1. monoclinic hafnium oxide, complex formed by Lu at the Hf position and Mg at the Hf position (LuHf–MgHf): DFT-HSE06 metastable transition level above valence band (-2/-3) 1.40 eV, metastable transition level below conduction band (-2/-3) 4.29 eV